First-principles data

When W3Ti (Pm-3n) is calculated with HSE12s, the calculated electronic band gap is 0.0 eV.